DFT results

| compound | space group | case | functional | remark | result |
|---|---|---|---|---|---|
| hexagonal AlCu₂GaO₄ | P-6m2 | 2 + 2 superlattice | DFT-HSE06 | - | crystallographic density Dx 5.705 g/cm³; mean nearest-neighbour (NN) spacing 1.881 Å; lattice constant a 2.917 Å; c lattice constant 22.73 Å; mean Al–neighbor distance (6 nearest neighbors) 1.931 Å; mean Ga–neighbor distance (6 nearest neighbors) 1.971 Å |
| rhombohedral AlGa₂SbSe₄Te₂ | R3m | 1 + 1 superlattice | r2SCAN+D3(BJ) | doubtful: the gap is so narrow that the bands may be inverted | electron effective mass m* 0.13 m_e |
| rhombohedral CdSe₆Zn₅ | R3 | - | GLLB-SC | - | electron effective mass m* 0.12 m_e |
| eta-AuSn₄ | Ccce | - | DFT-HSE06 | - | calculated energy band gap 0.00 eV |
| tetragonal In₄PbSnSr₂Zn₂ | P4mm | 2 + 2 superlattice | DFT-HSE06 | - | calculated energy band gap 0.00 eV |
| monoclinic copper germanium sulfide | Cc | - | DFT-PBEsol | - | volume 17.9 Å^3/atom |
| tetragonal Fe₃Hf₄Ir | P4/mmm | - | DFT (LDA) | - | net magnetization 0.09 μB per atom |
| orthorhombic Hf₂Ir₃Ni₃ | Pmmm | - | BLYP | - | mean density of states in a window of roughly ±0.4 eV centred on EF 0.797 states/eV per atom |
| hexagonal dysprosium trihydride | P6₃/mmc | - | DFT-PBEsol | - | mean density of states in a window of roughly ±0.4 eV centred on EF 1.266 states/eV per atom; spin polarization near the Fermi level -96.43 %; maximum atom-resolved spin moment 4.802 Bohr magnetons |
| tetragonal Au₄LaSn₄Sr | P4mm | 1 + 1 superlattice | SCAN | - | mean density of states in a window of roughly ±0.4 eV centred on EF 0.360 states/eV per atom |
| zircon-type gadolinium vanadate | - | - | optB88-vdW+U+SOC | doubtful | harmonic mean of the directional hole effective masses 5.047 m_e |
| tetragonal Al₂Be₈CoIr | P-4m2 | 1 + 1 superlattice | DFT-PBEsol | - | shear sound speed (polycrystalline) 5.412 km/s; θD from the mean sound velocity 847.7 K |
| tetragonal LiMg₂Y | P4/mmm | 3 + 3 superlattice | DFT-HSE06 | - | calculated energy band gap 0.00 eV |
| NiZnGa | P42/mmc | - | PET-OMat-S (machine-learned potential) | - | second-order elastic constant C44 54.40 GPa; polycrystalline Poisson's ratio ν (Hill average) 0.289; polycrystalline longitudinal elastic wave velocity vl 4.964 km/s; shear sound speed (polycrystalline) 2.703 km/s; θD from the mean sound velocity 362.0 K |
| tetragonal As₄BeGeHgSi | I-4 | 1 + 1 superlattice | DFT-r2SCAN | - | ΔHf -0.12 eV per atom |
| tetragonal CoGe₂MoNiPd | P4mm | 1 + 1 superlattice | optB88-vdW | - | calculated energy band gap 0.00 eV |